Simulation summary

compound & space group & theory & result \\
\hline
Ca3GaAlSi2 & Imm2 & r²SCAN & closest Ga–Si contact distance 2.45 Å; closest Al–Si contact distance 2.46 Å; closest Ga–Al contact distance 2.46 Å; closest Ca–Ga contact distance 3.11 Å; closest Ca–Si contact distance 3.13 Å \\
In$_{2}$SnS$_{4}$ & Cmcm & r²SCAN & closest In–S contact distance 2.55 Å; closest Sn–S contact distance 2.70 Å \\
V$_{2}$RhIr$_{9}$ & P4/mmm & r²SCAN & closest V–Ir contact distance 2.65 Å; shortest Ir–Ir distance 2.68 Å; closest Rh–Ir contact distance 2.70 Å \\
TaNiAs2 & Pnma & r²SCAN & closest Ni–As contact distance 2.37 Å; closest Ta–As contact distance 2.61 Å \\
Nb3Mo2Rh & Cmmm & r²SCAN & closest Nb–Mo contact distance 2.74 Å; closest Nb–Rh contact distance 2.79 Å \\
Sr$_{5}$As$_{3}$F & I4/mcm & r2SCAN+rVV10 & closest Sr–F contact distance 2.43 Å; closest Sr–As contact distance 3.02 Å \\
Nb2Ga5 & P4/mbm & r²SCAN & shortest Ga–Ga distance 2.75 Å; closest Nb–Ga contact distance 2.75 Å \\
RbGd2AgS4 & Cmcm & r2SCAN+rVV10 & closest Ag–S contact distance 2.48 Å; closest Gd–S contact distance 2.76 Å; closest Rb–S contact distance 3.16 Å \\
ScMn$_{2}$Pd$_{9}$ & P4/mmm & r²SCAN & closest Mn–Pd contact distance 2.75 Å; shortest Pd–Pd distance 2.76 Å; closest Sc–Pd contact distance 2.78 Å \\
Tl5USe4 & C2/m & r2SCAN+rVV10 & closest U–Se contact distance 2.91 Å; closest Tl–Se contact distance 3.00 Å \\
Sc2Mn3 & Cmce & r²SCAN & shortest Mn–Mn distance 2.41 Å; closest Sc–Mn contact distance 2.89 Å \\
MgTi$_{2}$VO$_{6}$ & R3 & r2SCAN+U & closest Ti–O contact distance 1.87 Å; closest Mg–O contact distance 2.03 Å; closest V–O contact distance 2.09 Å \\